Calculated properties

With PBEsol on rescaled r2SCAN geometries, we obtain for one S atom captured by the N monovacancy in tantalum mononitride (TaN) in P-6m2, #187 (S next to 6 Ta and 8 N) (remark: not checked against measurements; the small cell strains the interstitial, raising its energy) an interstitial S–vacancy binding energy without zero-point correction (positive = attractive) of 8.89 eV and a S–vacancy binding energy (relative to interstitial S, positive for attraction, with r2SCAN ZPE correction) of 8.89 eV.